- CrNbTiN₃ (space group P3m1, no. 156): SevenNet-0 (machine-learned potential) C44 66.50 GPa, Poisson's ratio (Voigt–Reuss–Hill average) 0.362, polycrystalline longitudinal elastic wave velocity vl 5.928 km/s, aggregate shear-wave velocity VS 2.755 km/s, Debye temperature from elastic wave velocities 430.6 K
- AlYSc₂O₆ (space group R3, no. 146): MACE-MPA-0+D3(BJ) (machine-learned potential) C44 81.25 GPa, Poisson's ratio (Voigt–Reuss–Hill average) 0.303, polycrystalline longitudinal elastic wave velocity vl 8.078 km/s, aggregate shear-wave velocity VS 4.297 km/s, Debye temperature from elastic wave velocities 631.7 K
- Mg (space group R3̄m, no. 166): MEAM (force field) C44 16.75 GPa, Poisson's ratio (Voigt–Reuss–Hill average) 0.283, polycrystalline longitudinal elastic wave velocity vl 5.965 km/s, aggregate shear-wave velocity VS 3.281 km/s, Debye temperature from elastic wave velocities 381.9 K; vs measured: Mg (P63/mmc): Poisson's ratio = 0.28 (polycrystal, 293 K), transverse speed of sound = 3.05 km/s (drawn, annealed); Mg (phase not stated): longitudinal speed of sound = 5.77 km/s (polycrystal, drawn and annealed), Debye temperature = 400 K (mostly from low-temperature calorimetry)
- Fe2SnPb (space group P-6m2): MACE-MPA-0 (machine-learned potential) C44 43.95 GPa
- YScGa2N4 (space group I-4): PET-OMat-S+D3(BJ) (machine-learned potential) C44 73.79 GPa, Poisson's ratio (Voigt–Reuss–Hill average) 0.361, polycrystalline longitudinal elastic wave velocity vl 6.307 km/s, aggregate shear-wave velocity VS 2.939 km/s, Debye temperature from elastic wave velocities 412.3 K
- WSe₃ (space group P4/nmm, no. 129): PET-MAD-S 1.6 (machine-learned potential) C44 6.55 GPa
- SnCSi₆ (space group P4̄2m, no. 111): DFT-PBE (remark: doubtful) C44 43.21 GPa, Poisson's ratio (Voigt–Reuss–Hill average) 0.284, empirically estimated Vickers hardness 6.890 GPa, polycrystalline longitudinal elastic wave velocity vl 6.797 km/s, aggregate shear-wave velocity VS 3.735 km/s, Debye temperature from elastic wave velocities 464.6 K
- Nb₂Ti₇ (space group P6̄m2, no. 187): PET-OMat-S (machine-learned potential) C44 22.35 GPa
- PbZr₃Hf₂ (space group P6̄m2, no. 187): PET-OMat-S (machine-learned potential) C44 39.61 GPa
- HgInNaSc (space group P4/nmm, no. 129): PET-OMat-S (machine-learned potential) C44 35.41 GPa, Poisson's ratio (Voigt–Reuss–Hill average) 0.298, polycrystalline longitudinal elastic wave velocity vl 3.280 km/s, aggregate shear-wave velocity VS 1.760 km/s, Debye temperature from elastic wave velocities 204.9 K
- WAg₂O₄ (space group Fd3̄m, no. 227): DFT-PBEsol C44 10.19 GPa
- LaEuO3 (space group P3m1): DFT-PBEsol C44 66.80 GPa, maximum local spin moment 6.036 μ_B, Poisson's ratio (Voigt–Reuss–Hill average) 0.340, polycrystalline longitudinal elastic wave velocity vl 4.945 km/s, aggregate shear-wave velocity VS 2.435 km/s, Debye temperature from elastic wave velocities 329.8 K